Computed values

| Crystal | Space group | System | Theory | Remark | Acceptor ionization energy (0/1−) [eV] | d(E$_{T}$ − E$_{V}$)/dp, 0/-1 level [meV/GPa] | d(E$_{C}$ − E$_{T}$)/dp, 0/-1 level [meV/GPa] |
|---|---|---|---|---|---|---|---|
| diamond cubic Si | Fd-3m | Zn on Si's site next to interstitial Co, in its lowest form at each charge | DD-r2SCAN | the spin is unsure | 0.37 | -4 | -13 |